First-principles data

formula; symmetry; case; method; remark; result
clean Si(001) 2×1; -; "reaction SiH2(g) → SiH2* (addition to dangling bonds; the Si atom bridges the two sites) at neighbouring atoms of two dimers in one row (bare Si and bare Si), 2.36 nm² surface cell"; HSE06-D3(BJ)//r²SCAN+rVV10; "r2SCAN+rVV10 missed its lab check on barriers; a lower path may exist; a state with two lone dangling bonds may have a lower, spin-polarized form"; "activation barrier (from the adsorbed state) 1.16 eV; reverse barrier 1.11 eV"
gaseous VO2(OH); -; name: hydroxodioxovanadium; B2GP-PLYP-D3(BJ)//ωB97X-D3(BJ); not checked against measurements; "vertical electron affinity 1.47 eV; adiabatic electron affinity 1.91 eV"
fully strained (unrelaxed in-plane) epitaxial Re layer on Hf(0001); -; -; r²SCAN+rVV10; "this method missed its lab check on wetting; the slab's magnetism may be an artefact"; "energy per atom to add monolayer 1 from the unstrained bulk metal (negative if it wets) 1.27 eV; energy per atom to add monolayer 2 from the unstrained bulk metal 0.71 eV; energy per atom to add monolayer 3 from the unstrained bulk metal 0.78 eV; change in surface energy from the first monolayer, against the bulk metal 2.32 J/m²; binding energy per atom of the first monolayer against free atoms (positive if bound) 6.69 eV; energy per atom to bury the first monolayer under the substrate's top layer -1.03 eV"
Mo(110) with half a monolayer of O adsorbed at three-fold hollows in a (2×1) pattern; -; "Cl atom (in Cl3Ti; bonded to Ti, and to 2 Mo of the surface) of the adsorbed product of the step TiCl4 → TiCl3* + Cl*, adsorbed at a surface density of 0.89 × 10¹⁴ per cm²"; r²SCAN ΔSCF on r²SCAN+rVV10 geometries; "not checked against measurements; the product may have lower forms"; "core-level Cl 2p3/2 binding-energy shift (relative to Cl bonded to Ti in gaseous TiCl4, after adding the adsorbate-free surface's work function) -2.25 eV; initial-state part of the Cl 2p3/2 shift (relative to Cl bonded to Ti in gaseous TiCl4, after adding the adsorbate-free surface's work function) 0.27 eV; final-state (screening) part of the Cl 2p3/2 shift (relative to Cl bonded to Ti in gaseous TiCl4, after adding the adsorbate-free surface's work function) -2.52 eV"
Se vacancy filled by N₂ in a freestanding 2H-MoSe₂ monolayer; -; -; dielectric-dependent range-separated hybrid r²SCAN; -; "most stable charge with Fermi level in mid gap 0.00 e; highest stable charge 1 e; lowest stable charge -1 e"
dissociation of adsorbed B2 into 2 B adatoms on the Si-terminated NbSi2(10-12) surface; -; -; RPBE//rev-vdW-DF2; not checked against measurements; reaction energy (each species adsorbed separately) -0.74 eV
c-BAs; -; Zn incorporated on the B sublattice, -1 charge state, excluding phonon scattering by free carriers; PBEsol (partly with r²SCAN force constants) + T-matrix and Boltzmann transport; the same calculation in r2SCAN missed its lab check on dopants that give free carriers; "lattice thermal conductivity at 300 K (1e17 defects/cm³) 1230 W/(m K); lattice thermal conductivity at 300 K (1e18 defects/cm³) 1070 W/(m K); lattice thermal conductivity at 300 K (1e19 defects/cm³) 532 W/(m K); lattice thermal conductivity at 300 K (1e20 defects/cm³) 158 W/(m K); lattice thermal conductivity at 300 K (1e21 defects/cm³) 55.4 W/(m K)"
gas-phase MoCl5(SH) fragmenting into MoCl4(SH) and atomic chlorine; -; -; PBE0-D3(BJ)//ωB97X-D3(BJ); not checked against measurements; bond dissociation energy at 0 K 1.07 eV
Sb substituting for Si at the (114)[1-10] symmetric tilt grain boundary in C11b MoSi2; -; substituting for Si 1.6 Å from the boundary plane, one solute atom per 0.81 nm²; DFT-r2SCAN; not checked against measurements; segregation energy from a substitutional site in bulk MoSi2 (negative if bound) -0.06 eV
InGaZnO4; P2/m; Ta incorporated on the Ga sublattice, Ga and Zn ordered in rows, charge +2, atom: Zn with 4 O at 1.92 to 2.07 Å, 3.3 Å from the defect; HSE06 ΔSCF on r²SCAN geometries; such values missed their lab check, which had only other elements; core-level Zn 2p binding-energy shift (relative to the perfect crystal) 0.95 eV
monoclinic (P21/c) HfO2 with Al on 6.25% of the cation sites, Ti on 3.12% of the cation sites and compensating vacancies on 1.56% of the O sites; -; stress-free, one quasi-random Hf29Al2TiO63 cell; r²SCAN+rVV10; not checked against measurements; mean optical permittivity 4.52
amorphous phase of In-Ga-Zn-O with 2:1:1 cation stoichiometry; -; "In atom (bonded to 5 O; 2.68 Å from the defect) at interstitial H (charge +1; as a hydroxyl; nearest metals Zn at 2.5 Å, In at 2.7 Å, In at 2.8 Å, In at 3.2 Å and In at 3.2 Å)"; DFT-r2SCAN; "not checked against measurements; a learned potential made the glass; without the cell's charged background, about 0.2 eV higher per unit of positive charge; with the core hole its sign may differ"; "initial-state In 1s binding-energy shift (relative to its element's mean in the defect-free film) 0.50 eV; initial-state In 1s binding-energy shift (relative to the same atom without the defect) 0.16 eV"
gas-phase reaction cyclo[CH(CH2CH3)CH2CH2CH2CH2CH2] → cyclo[C(CHCH3)CH2CH2CH2CH2CH2] + H2; -; -; optB88-vdW//PBE0-D3(BJ); not checked against measurements; reaction enthalpy at 298 K 99.1 kJ/mol
Cu substituting for Al at the asymmetric 31° grain boundary (-5 -3 4)/(-3 2 1) in θ-CuAl2; -; lowest-energy of the configurations sampled, 7.25 antisite atoms nm⁻²; r²SCAN + Landauer transport; "this method missed its lab check on pure metals' clean boundaries; may depend on the cell's size"; "specific resistance 1.34 fΩ m²; mean electron reflection probability (incident from the (-5 -3 4) grain) 56.5 %; mean electron reflection probability (incident from the (-3 2 1) grain) 55.2 %; Landauer conductance per area 0.4182 ×10¹⁵ S/m²"
gaseous Si(NsBu2); -; name: (di-sec-butylamido)silicon; ωB97M-V//ωB97X-D3(BJ); not checked against measurements; "vertical ionization energy 5.90 eV; adiabatic ionization energy 5.58 eV"
polar orthorhombic (Pca21) Hf0.5Zr0.5O2 with Nb on 12.5% of the cation sites and compensating vacancies on 3.12% of the cation sites; -; stress-free, one quasi-random Zr14Hf13Nb4O64 cell, single domain, axis 1 the long one and 3 along the polarization as counted from fluorite; r²SCAN+rVV10; not checked against measurements; "elastic constant C44 80 GPa; elastic constant C55 84 GPa; elastic constant C66 122 GPa"